{"compound": "cubic GaN (110) on top of zircon-type HfSiO4 (101)", "method": "r2SCAN+rVV10", "work of separation W_sep [J m⁻²]": 1.64, "minimum distance across the interface d_min [Å]": 2.19, "dipole-induced potential shift at the interface [eV]": 1.56}
{"compound": "TiN (001) deposited on Ti2N (101)", "method": "r2SCAN+rVV10", "work of separation W_sep [J m⁻²]": 2.78, "metal–substrate work of adhesion Wa (not exceeding 2σ_metal) [J m⁻²]": 2.78, "angle of contact [degrees]": 56, "interface spacing [Å]": 1.93}
{"compound": "Sb (0001) deposited on YF3 (010)", "method": "r2SCAN+rVV10", "interface spacing [Å]": 2.81}
{"compound": "Cmc21 Si2N2O(010) on Pnnm CaBr2(110)", "method": "r2SCAN+rVV10 with HSE06 band edges", "valence band offset (Si2N2O relative to CaBr2) [eV]": -0.68, "conduction band offset (Si2N2O relative to CaBr2) [eV]": 0.08}
{"compound": "Ru2Si/Si (110) interface, with Se segregated at the interface", "method": "DFT-r2SCAN", "interfacial energy per unit area (γ_int) [J m⁻²]": -0.36}
{"compound": "TiN on 3C-SiC(001)", "method": "DFT-r2SCAN", "interfacial energy per unit area (γ_int) [J m⁻²]": 2.50}
{"compound": "trigonal AlPO4 (0001) on top of trigonal HfS2 (0001)", "method": "r2SCAN+rVV10", "work of separation W_sep [J m⁻²]": 0.34, "minimum distance across the interface d_min [Å]": 2.56, "dipole-induced potential shift at the interface [eV]": 1.08}
{"compound": "GaSb0.9375As0.0625/AlSb (substrate: AlSb(110))", "method": "HSE06 + spin-orbit coupling", "conduction band offset (AlSb relative to GaSb0.9375As0.0625) [eV]": 0.745, "valence band offset (GaSb0.9375As0.0625 relative to AlSb) [eV]": 0.485, "computed band gap Eg of GaSb0.9375As0.0625 [eV]": 0.313, "computed band gap Eg of AlSb [eV]": 1.543}
{"compound": "Tb/β-Ga2O3 (001) interface", "method": "DFT-r2SCAN", "interfacial energy per unit area (γ_int) [J m⁻²]": -5.77}
{"compound": "monoclinic CoGe (001)/trigonal SnSe2 (0001) Schottky contact", "method": "r2SCAN+rVV10 with HSE06 band edges", "remark": "this method failed a lab check: a barrier's change between two metals on one substrate", "Schottky barrier Φn [eV]": 0.21, "Schottky barrier Φp [eV]": 1.05}
{"compound": "B2 HoRh (110) on top of tetragonal SnO2 (110)", "method": "r2SCAN+rVV10", "remark": "this method failed a lab check: work of separation", "work of separation W_sep [J m⁻²]": 3.03}
{"compound": "orthorhombic BaGeO3 (001) deposited on rhombohedral IrF3 (11-20)", "method": "r2SCAN+rVV10 with HSE06 band edges", "valence band offset (BaGeO3 relative to IrF3) [eV]": -2.83, "conduction band offset (BaGeO3 relative to IrF3) [eV]": -0.55}
{"compound": "YSi/AlGaAs2 (110) interface", "method": "r2SCAN with HSE06 band edges", "remark": "this method failed a lab check: a barrier's change between two contacts on one III–V crystal; this method failed a lab check: a barrier's change between two nitrides or other such compounds on Si or Ge", "Schottky barrier Φn [eV]": 0.86, "Schottky barrier Φp [eV]": 0.88}
{"compound": "amorphous Nd0.7Hf0.3O1.65 on GaN", "method": "r2SCAN with hybrid band edges", "remark": "a learned potential made the glass; 4f levels left out", "valence band offset (VBO, barrier for holes) [eV]": 0.46}
{"compound": "Ga0.25Al0.75As/Ga0.875Al0.125As (substrate: In0.5Ga0.5P(001))", "method": "HSE06 + spin-orbit coupling", "conduction band offset (Ga0.875Al0.125As relative to Ga0.25Al0.75As) [eV]": -0.185, "valence band offset (Ga0.25Al0.75As relative to Ga0.875Al0.125As) [eV]": -0.370, "computed band gap Eg of Ga0.25Al0.75As [eV]": 1.975, "computed band gap Eg of Ga0.875Al0.125As [eV]": 1.421}
{"compound": "tetragonal LuVO4 (100) deposited on hexagonal GaS (0001)", "method": "r2SCAN+rVV10 with HSE06 band edges", "valence band offset (LuVO4 relative to GaS) [eV]": -2.47, "conduction band offset (LuVO4 relative to GaS) [eV]": -0.32}
{"compound": "orthorhombic LaInO3 (100) deposited on monoclinic XeF4 (10-2)", "method": "r2SCAN+rVV10 with HSE06 band edges", "valence band offset (LaInO3 relative to XeF4) [eV]": 1.25, "conduction band offset (LaInO3 relative to XeF4) [eV]": 0.96}
{"compound": "L10 NbIr (101)/anti-Ruddlesden–Popper Ca4Bi2O (001) Schottky contact", "method": "r2SCAN+rVV10 with HSE06 band edges", "remark": "this method failed a lab check: a barrier's change between two metals on one substrate", "Schottky barrier Φn [eV]": 0.78, "Schottky barrier Φp [eV]": 0.15}
{"compound": "AuAl2/BP (110) interface", "method": "DFT-r2SCAN", "interfacial energy per unit area (γ_int) [J m⁻²]": 1.66}
{"compound": "tetragonal NbPd3 (001)/tetragonal AlGaAs2 (001) [zincblende (100)] Schottky contact", "method": "r2SCAN+rVV10 with HSE06 band edges", "remark": "this method failed a lab check: a barrier's change between two metals on one substrate", "Schottky barrier Φn [eV]": 1.23, "Schottky barrier Φp [eV]": 0.52}
{"compound": "trigonal CaZn2As2 (10-11) on top of hexagonal SrP (10-10)", "method": "r2SCAN+rVV10", "work of separation W_sep [J m⁻²]": 1.12, "minimum distance across the interface d_min [Å]": 2.83, "dipole-induced potential shift at the interface [eV]": 0.91}
{"compound": "CsCl-type YbIn (110) on top of D03 LaMg3 (110)", "method": "r2SCAN+rVV10", "work of separation W_sep [J m⁻²]": 1.94, "minimum distance across the interface d_min [Å]": 3.16, "ΔΦ (YbIn relative to LaMg3) [eV]": 0.13}
{"compound": "hexagonal CuScO2 (10-10) on top of cubic BP (110)", "method": "r2SCAN+rVV10", "work of separation W_sep [J m⁻²]": 1.12, "minimum distance across the interface d_min [Å]": 1.43, "dipole-induced potential shift at the interface [eV]": -1.25}
{"compound": "P-3m1 CaCd2As2(0001) on I4/mmm Rb2CaH4(001)", "method": "r2SCAN+rVV10 with HSE06 band edges", "valence band offset (CaCd2As2 relative to Rb2CaH4) [eV]": 3.24, "conduction band offset (CaCd2As2 relative to Rb2CaH4) [eV]": -0.28}
{"compound": "In_Si substitutional defect at the Si(111)-SiO2 interface, abrupt-interface model", "system": "areal density 1.95 × 10¹⁴ cm⁻²", "method": "DFT-HSE06", "remark": "energies inside the insulator are largely the cost of charging the slab; an idealized interface; this method failed its lab check", "site energy w.r.t. the main interface site (substitutional, bulk-like Si) [eV]": 0.41, "substitutional impurity energy in the third atomic plane of silicon, referenced to the principal interface site [eV]": 0.00}
{"compound": "Pnma Ca2SiO4(010) on R-3 CaPtF6(01-12)", "method": "r2SCAN+rVV10 with HSE06 band edges", "valence band offset (Ca2SiO4 relative to CaPtF6) [eV]": 1.68, "conduction band offset (Ca2SiO4 relative to CaPtF6) [eV]": 2.96}
{"compound": "Pnma LaYO3(100) on Ia-3 Mg3P2(110)", "method": "r2SCAN+rVV10", "work of separation W_sep [J m⁻²]": 1.68, "minimum distance across the interface d_min [Å]": 1.92, "dipole-induced potential shift at the interface [eV]": -0.95}
{"compound": "trigonal GaAsO4 (01-12) deposited on monoclinic TiS3 (001)", "method": "r2SCAN+rVV10 with HSE06 band edges", "valence band offset (GaAsO4 relative to TiS3) [eV]": -2.37, "conduction band offset (GaAsO4 relative to TiS3) [eV]": 1.86}
{"compound": "monoclinic As2Se3 (010) deposited on tetragonal AgAlSe2 (101)", "method": "r2SCAN+rVV10 with HSE06 band edges", "valence band offset (As2Se3 relative to AgAlSe2) [eV]": 0.06, "conduction band offset (As2Se3 relative to AgAlSe2) [eV]": -0.28}
{"compound": "AlP0.6875As0.3125/Ga0.8125In0.1875P (substrate: GaAs(001))", "method": "HSE06 + spin-orbit coupling", "conduction band offset (Ga0.8125In0.1875P relative to AlP0.6875As0.3125) [eV]": 0.387, "valence band offset (AlP0.6875As0.3125 relative to Ga0.8125In0.1875P) [eV]": -0.419, "computed band gap Eg of AlP0.6875As0.3125 [eV]": 1.880, "computed band gap Eg of Ga0.8125In0.1875P [eV]": 1.849}
{"compound": "K (110) deposited on Ta-terminated Ta2N (0001)", "method": "r2SCAN+rVV10", "work of separation W_sep [J m⁻²]": 1.26, "metal–substrate work of adhesion Wa (not exceeding 2σ_metal) [J m⁻²]": 0.26, "angle of contact [degrees]": 0, "interface spacing [Å]": 3.16}
{"compound": "P21/m ZrSe3(001) on P213 RuSi(110)", "method": "r2SCAN+rVV10", "work of separation W_sep [J m⁻²]": 0.97, "minimum distance across the interface d_min [Å]": 2.37, "dipole-induced potential shift at the interface [eV]": -0.22}